First-principles data

RPBE-D3//r²SCAN+rVV10 run on adsorbed C2H2 on TMS-capped α-cristobalite SiO2(101), 2.4 O-TMS/nm² and 2.4 OH/nm², coverage 0.61 per nm², reacted: C3H5 (with CH3 from the surface, on Si) (remark: not checked against measurements; one of several forms of this termination; other products may be lower) finished: energy change on reactive adsorption of the gas-phase molecule (negative if exothermic) = -1.87 eV
r²SCAN+rVV10 run on SiMe2Cl2 adsorbed on amorphous HfO2 with 6.7 OH per nm², coverage 0.84 per nm², reacted: split into SiC2H6Cl (on O) and Cl (on Hf), 1 Si-Cl bond opened (remark: not checked against measurements; one small patch, and a learned potential made the glass; other products may be lower) finished: energy change on reactive adsorption of the gas-phase molecule (negative if exothermic) = -1.83 eV
r²SCAN+rVV10 run on AlMe3 adsorbed on β-Si3N4(0001) with 6.0 F and 6.0 NH per nm², coverage 0.67 per nm², reacted: split into AlC2H6F (with F from the surface, unbound) and CH3 (on Si), 1 Al-C bond opened (remark: not checked against measurements; counts from the monomer, though the vapour can be largely dimers; other products may be lower) finished: energy change on reactive adsorption of the gas-phase molecule (negative if exothermic) = -0.95 eV
r²SCAN+rVV10 run on AlHMe2 adsorbed on bare Mo(110), coverage 0.89 per nm², reacted: split into AlCH3 (on Mo), H (on Mo) and CH3 (on Mo), 1 Al-H and 1 Al-C bonds opened (remark: this method missed its lab check; counts from the monomer, though the vapour can be largely dimers; other products may be lower) finished: energy change on reactive adsorption of the gas-phase molecule (negative if exothermic) = -3.75 eV
HSE06-D3//r²SCAN+rVV10 run on SiHCl3 on clean β-Ga2O3(010), coverage 0.73 per nm², reacted: split into SiHCl2 (on Ga and O) and Cl (on Ga), 1 Si-Cl bond opened (remark: not checked against measurements; the surface is metastable, as it has a lower form; other products may be lower) finished: energy change on reactive adsorption of the gas-phase molecule (negative if exothermic) = -3.45 eV
r²SCAN+rVV10 run on PH3(ads) on clean Rh(111), coverage 1.01 per nm², reacted: split into PH (on Rh) and 2 × H (on Rh), 2 P-H bonds opened (remark: this method missed its lab check; other products may be lower) finished: energy change on reactive adsorption of the gas-phase molecule (negative if exothermic) = -3.64 eV
r²SCAN+rVV10 run on CH2 on a Si(100)-(2×1) slab whose dimer atoms each carry one Cl, coverage 0.85 per nm², reacted: its C on 2 Si, inserted into a surface bond, and in the surface 1 Si-Si bond opened (remark: not checked against measurements; other products may be lower) finished: energy change on reactive adsorption of the gas-phase molecule (negative if exothermic) = -4.76 eV
rev-vdW-DF2 run on NF3 adsorbed on bare RuAl(110), coverage 1.00 per nm², reacted: split into N (on Al and Ru) and 3 × F (on Al and Ru), 3 F-N bonds opened (remark: the same calculation in r2SCAN+rVV10 missed its lab check; other products may be lower) finished: energy change on reactive adsorption of the gas-phase molecule (negative if exothermic) = -9.74 eV